First-principles data

[DFT (r2SCAN)] AlRh4Hf3 (P4/mmm, no. 123): NN Hf–Rh separation = 2.77 Å, NN Rh–Al separation = 2.77 Å
[DFT (r2SCAN)] InAg5Ba (I-4m2, no. 119): Ag–Ag nearest-neighbor distance = 2.81 Å, NN Ag–In separation = 2.83 Å, NN Ba–Ag separation = 3.22 Å
[DFT (r2SCAN)] SrB4Se7 (Pmn2_1, no. 31): NN B–Se separation = 2.04 Å, NN Sr–Se separation = 3.26 Å
[DFT (r2SCAN)] Pu2SeF4 (R-3m, no. 166): NN Pu–F separation = 2.39 Å, NN Pu–Se separation = 3.13 Å
[DFT (r2SCAN)] CrNbSi4 (C2/m, no. 12): NN Cr–Si separation = 2.52 Å, Si–Si nearest-neighbor distance = 2.53 Å, NN Nb–Si separation = 2.65 Å
[DFT (r2SCAN)] NiZr5Sb3 (P6_3/mcm, no. 193): NN Zr–Ni separation = 2.63 Å, Zr–Zr nearest-neighbor distance = 2.89 Å, NN Zr–Sb separation = 2.95 Å
[DFT (r2SCAN)] La8CoCu2 (C2/m): NN La–Cu separation = 2.90 Å, NN La–Co separation = 3.07 Å
[DFT (r2SCAN)] YbRbF3 (Pm-3m, no. 221): NN Yb–F separation = 2.27 Å, NN Rb–F separation = 3.21 Å
[r2SCAN+rVV10] C18H6Br2N2O2 (P2_1/c, no. 14): NN C–H separation = 1.08 Å, NN C–O separation = 1.21 Å, NN C–N separation = 1.33 Å, C–C nearest-neighbor distance = 1.38 Å, NN C–Br separation = 1.90 Å
[DFT (r2SCAN)] BiYCaSrO6 (P222, no. 16): NN Bi–O separation = 2.08 Å, NN Y–O separation = 2.21 Å, NN Ca–O separation = 2.33 Å, NN Sr–O separation = 2.49 Å
[DFT (r2SCAN)] Sn4Pd4Y3 (Immm, no. 71): NN Pd–Sn separation = 2.70 Å, NN Y–Sn separation = 3.13 Å, NN Y–Pd separation = 3.18 Å
[DFT (r2SCAN)] Rh4Ni2La3 (P-1, no. 2): NN Ni–Rh separation = 2.59 Å, Ni–Ni nearest-neighbor distance = 2.60 Å, NN La–Rh separation = 2.98 Å